Simulation summary

Formula, Case, Theory, Remark, Result
freestanding (011)-oriented monoclinic Hf0.5Zr0.5O2 (P21/c) thin film with a thickness of 6 cation layers, "Hf/Zr/Hf/Zr plane sequence, bare faces", one-shot HSE06 on r²SCAN+rVV10 orbitals and geometries, this method missed its lab check; the k-mesh can miss a band edge, mean bulk-based ionization potential (IP) of the top and bottom surfaces 7.04 eV
InGaZnO4 quenched into the amorphous state at 270 K ps⁻¹, "Zn atom (neighbours O at 1.96, 2.03, 2.05 and 2.07 Å; H at 1.74 Å; nearest metal Zn at 2.74 Å; 1.74 Å from the defect) at interstitial H (charge 0; as H on metal; nearest metals Zn at 1.7 Å, In at 2.1 Å, Ga at 2.7 Å, Zn at 2.8 Å and Ga at 3.0 Å)", DFT-r2SCAN, a learned potential made the glass; the structure isn't a minimum in HSE06; this form is never the stable one in HSE06, integrated s spin density within the atom's PAW sphere -0.006 electrons; α minus β p-electron population in the atom's PAW sphere 0.001 electrons; on-site d spin population (PAW sphere) 0.064 electrons
reaction Nb(CH3O)5(g) + Si2H6(g) → Nb(CH3O)4(SiH3)(g) + SiH3OCH3(g), -, ωB97X-D3(BJ), -, Nb–Si internuclear separation for the new bond in the first-listed product 2.61 angstrom; BO_Mayer(Nb–Si) of the new bond in product 1 0.94; q_Hirshfeld(Nb) in product 1 0.85 e; newly formed Si–O bond distance in product 2 1.65 angstrom; BO_Mayer(Si–O) of the new bond in product 2 1.13; q_Hirshfeld(Si) in product 2 0.38 e
amorphous SiBCN with 8% H (modelled as Si28B24N54C8H10), "reaction Si-N + H2 → Si-H + H-N of one molecule with one Si-N bond, at one 1.77 Å bond picked as typical, with the attacked Si bonded to 4 N, and the leaving N to 1 B and 2 Si at angles of 110° and 130° to the bond", transition-state theory on r²SCAN+rVV10, not checked against measurements; the glass is a bond-switching model; this glass's gap and easiest reactions may be those of defects; the highest of 2 saddles; the attacked bond doesn't fully break; no tunnelling or back reaction, "log10 of the rate constant in s⁻¹ from the pre-reaction complex at 400 °C -12.6; log₁₀ of the pseudo-first-order rate constant per bond in s⁻¹, in equilibrium with gas at 1 bar and 400 °C -15.5; log10 of the rate constant in s⁻¹ from the pre-reaction complex at 900 °C -3.2; log₁₀ of the pseudo-first-order rate constant per bond in s⁻¹, in equilibrium with gas at 1 bar and 900 °C -6.2"
gas-phase dissociative electron attachment e⁻ + Co(NH2)(chd) → Co(NH2)⁻ + chd, "chd: 1,3-cyclohexadiene", PBE0-D3(BJ)//ωB97X-D3(BJ), not checked against measurements; a ground state's spin is unsure, thermodynamic energy threshold E_thr at 0 K 0.99 eV
interstitial O near the Si(110)/SiO2 interface, "0.7 Å into the Si from interface 1, bonded to 2 Si at charge 0", TASK, one site in one model; shallow levels aren't counted, q for all EF within the Si band gap 0.00 e
wurtzite-type GaN with Sc substituting 41.7% of the cations in c-axis-oriented columns, "stress-free conditions, Ga28Sc20N48 computational cell, concerted polarization reversal of the whole cell via the layered hexagonal geometry", DFT-r2SCAN, the same calculation in r2SCAN+rVV10 missed its lab check; real films switch at far lower fields, "Ec (intrinsic, max. path slope, forward) 18.4 MV/cm; intrinsic Ec from the steepest slope of the path (backward) 18.5 MV/cm"
amorphous indium gallium zinc oxide with an atomic ratio of In:Ga:Zn = 1:2:1, "O atom (bonded to 2 Ga and 1 Zn; 2.55 Å from the defect) at interstitial H (charge -1; as a hydroxyl; nearest metals Zn at 2.5 Å, Zn at 2.5 Å, Zn at 2.5 Å, Ga at 3.2 Å and Ga at 3.2 Å)", DFT-r2SCAN, "such values missed their lab check; a learned potential made the glass; metals trap two of the electrons, and in HSE06 such forms are almost never as stable as charge +1; includes a lasting rearrangement of the glass", NQCC C_Q for ¹⁷O 4.96 MHz; electric field gradient asymmetry parameter 0.79